Formula & Space group & Functional & Mean atomic volume [Å3/atom] \\
\hline
rhombohedral MgPt$_{3}$Se$_{8}$ & R$\bar{3}$m & HSE06+D3(BJ) & 20.6 \\
tetragonal AgZn$_{2}$AlS$_{4}$ & I$\bar{4}$2m & DFT (PBEsol) & 19.9 \\